Formula, Space group, System, Functional, Remark, Result
the reaction CH3N(CH3)CH2CH2N* → CH3N(CH2)CH2CH2N* + H* on Co/Si-terminated CoSi2(110), -, -, optB88-vdW//rev-vdW-DF2, not checked against measurements, "surface reaction energy ΔE, each adsorbate in its own cell 0.20 eV"
Pt(PF3)2 adsorbed on the Pt(111) surface, -, -, RPBE//rev-vdW-DF2, "the same calculation in rev-vdW-DF2 missed its lab check; some starts fell apart, so it may be short-lived", "formation energy taking Pt(s), HF(g), PH3(g) and H2(g) as the reference states -3.66 eV"
atomic Cl adsorbed on Co/Si-terminated CoSi(100) precovered with 1.3 iPr-amd per nm², -, "1.56 nm² cell, iPr-amd: N,N'-diisopropylacetamidinate", r2SCAN+rVV10//rev-vdW-DF2, the same calculation in rev-vdW-DF2 missed its lab check on clean surfaces; the slab's lower magnetic state isn't used; the clean surface's cell may differ in width, weakening of adsorption relative to the clean surface (positive if weaker) -0.11 eV
fluorinated MgO(111) (13.1 nm⁻² bridging F) after adsorption of 6.6 nm⁻² HF, -, "removal of one surface atom as MgF2(g), cell area 0.92 nm²", rev-vdW-DF2//r2SCAN+rVV10, "not checked against measurements; a rebuilt layer, which a real surface needn't reach; an upper bound", "E_rem, lowest value among the sites found, any ligands sourced from the surface 4.18 eV"
"Ge(100)-(2×1) with 0.5 ML SH and 0.5 ML H (one of each on every dimer, SH all on one side of the row)", -, "band of the bend of SH bonded to Ge (the higher in wavenumber of 2 such; one mode per cell) at the reacting site before the step S-H* + HfCl4 → S-HfCl3* + HCl, simulation cell of 1.3 nm²", GGA-PBEsol, -, vibrational frequency in the harmonic approximation 739 cm^-1
aqueous-phase scission of the zinc–sulfur bond in Zn(OH)(H2O)2-SH (a molecular model for ZnS) by HF, -, "3 additional explicit H₂O, etchant at 1 mol L⁻¹, path starting with binding of the new group at the metal center", ωB97M-V/C-PCM//B3LYP-D4, this method missed its lab check; includes the metal's uptake of water; the metal may hold too few waters, "relative Gibbs energy of the pre-reactive complex (25 °C, separated reactants as zero) -41.7 kJ mol⁻¹; Gibbs free energy of the first transition state (Zn-F bond formation) relative to the separated reactants at 25 °C -23.5 kJ mol⁻¹; intermediate free energy referenced to the free reactants (bond not yet broken, entering group other than water bonded to the metal, 25 °C) -49.3 kJ mol⁻¹; ΔG_TS2 relative to the free reactants (Zn-S breaking, T = 25 °C) 16.2 kJ mol⁻¹; ΔG of the product complex vs. separated reactants (25 °C) -4.3 kJ mol⁻¹"
(CH3)2NNH2 adsorbed on Ir(111) precovered with 1.9 hfac per nm², -, "1.61 nm² cell, hfac: hexafluoroacetylacetonate", optB88-vdW//rev-vdW-DF2, the same calculation in rev-vdW-DF2 missed its lab check on clean surfaces; the clean surface's cell may differ in width, weakening of adsorption relative to the clean surface (positive if weaker) -0.50 eV
the gas-phase abstraction Ti(N(CH3)2)3Cp + CH3 → Ti(CH3NCH2)(N(CH3)2)2Cp + CH4, -, -, ωB97X-D3(BJ), -, entropy of reaction at 298 K and 1 bar -2.0 J/(mol K); zero-point energy difference (products minus reactants) 6.2 kJ mol⁻¹
amorphous In-Zn-O with In:Zn = 1:3, -, "Zn atom (bonded to 4 O; 3.79 Å from the defect) (the higher in coupling of 2 such) at an O vacancy with one H 3.4 Å away (charge -1; as H on metal; the missing O was bonded to 4 Zn; the metals nearest to the vacant site are In at 1.8 Å, Zn at 1.9 Å, Zn at 1.9 Å, Zn at 2.7 Å and Zn at 3.1 Å)", HSE06 on r2SCAN geometries, "such values missed their lab check; a learned potential made the glass; it may ionize in a larger cell; metals trap two of the electrons, and in HSE06 such forms are almost never as stable as charge +1", ⁶⁷Zn quadrupolar coupling constant C_Q -13.5 MHz
fluorinated hexagonal wurtzite (P6_3mc) ZnO(10-10) with 11.9 F/nm², -, "ligand transfer F* + B(OCH3)3 → OCH3* + BF(OCH3)2, which hands OCH3 to a top Zn atom (originally bonded to 4 F and 1 O), cell area 1.34 nm²", r2SCAN+rVV10, "the surface is metastable, as it has a lower form", "O-Zn separation at the saddle point (bond formed in the reaction) 1.93 Å; B-F separation at the saddle point (bond formed in the reaction) 1.34 Å; r(B-O) at the TS, bond broken 2.34 Å; r‡(F-Zn), shorter of two cleaved bonds 2.67 Å; F–Zn distance at the saddle point, longer of two bonds broken by the reaction 4.20 Å; ω_imag at the TS, lower bound on its absolute value 58 cm^-1"
Ni3Si, Pm-3m, "Nb migration by the vacancy mechanism, on Ni's site, paired with a vacancy of Ni", r2SCAN meta-GGA, this method missed its lab check; an upper bound, extrinsic diffusion activation energy (fixed vacancy concentration) 0.71 eV
"a-InGaZnO4 (low density, 4.75 g/cc)", -, "O atom (neighbours Ga at 1.82 Å (which has 4 O), Zn at 1.95 Å (4 O), In at 2.02 Å (6 O), In at 2.61 Å (6 O); 3.82 Å from the defect) at an O vacancy (charge +2; the missing O was bonded to 1 In, 1 Ga and 1 Zn; nearest metals Zn at 2.3 Å, In at 3.3 Å, Ga at 3.3 Å and In at 3.6 Å), 1 eV smearing, energy calibration from the experimental ZnO peak position", r2SCAN with half a core hole, not checked against measurements; a learned potential made the glass, "peak absorption cross section at the oxygen K edge (1st peak out of 4) 0.87 Mb; O K-edge XANES peak height (absolute cross section, 2nd of 4 peaks) 1.22 Mb; maximum cross-section of the 3rd of 4 peaks in the O K-edge absorption spectrum 0.48 Mb; O K-edge absorption cross section at the 4th of 4 peaks 0.50 Mb"
gas-phase protolysis SiH(N(CH3)2)3 + N2H4 → SiH(N(CH3)2)2(NHNH2) + HN(CH3)2, -, -, transition-state theory with Eckart tunneling on ωB97M-V//ωB97X-D3(BJ), this method missed its lab check on rates, "log₁₀ reaction probability per collision (100 °C, high-pressure limit) -20.9; log₁₀ reaction probability per collision (200 °C, high-pressure limit) -17.9; log₁₀ reaction probability per collision (300 °C, high-pressure limit) -15.8; log₁₀ reaction probability per collision (400 °C, high-pressure limit) -14.3"
amorphous In-Ga oxide (In:Ga = 2:1), -, "O atom (bonded to 3 In at 2.02 to 2.12 Å), defect-free, quenched sample 7", HSE06 on r2SCAN geometries, such values missed their lab check; a learned potential made the glass, ¹⁷O C_Q 5.22 MHz
Ir_i in amorphous Al2SiO5, -, "charge state +3, ground-state site in each structural model, averaged over models", r2SCAN meta-GGA, this method missed its lab check; a learned potential made the glass, minimum interatomic distance to Ir 2.01 Å
the gas-phase dissociative ionization e⁻ + Sc(SMe)3 → Sc(SMe)2⁺ + SMe + 2 e⁻, -, -, ωB97M-V//ωB97X-D3(BJ), not checked against measurements, reaction threshold energy from thermochemistry at 0 K 9.77 eV